DFT results

Task: estimate the LAK on r2SCAN geometries result for an In atom (with a share of the trapped electrons; neighbours O at 2.14, 2.18 and 2.22 Å; nearest metal In at 3.05 Å; 4.12 Å from the defect) at interstitial H (charge -1; as a hydroxyl; nearest metals Ga at 2.4 Å, Ga at 2.5 Å, Zn at 2.5 Å, Zn at 2.7 Å and In at 2.9 Å) in low-density a-InGaZnO4 (ρ = 5.53 g/cm³) (remark: such values missed their lab check, which had only other elements; a learned potential made the glass; metals trap two of the electrons, and in HSE06 such forms are almost never as stable as charge +1; includes a lasting rearrangement of the glass).
Answer: nuclear quadrupole interaction constant C_Q(¹¹⁵In) -193 MHz and electric field gradient asymmetry parameter 0.52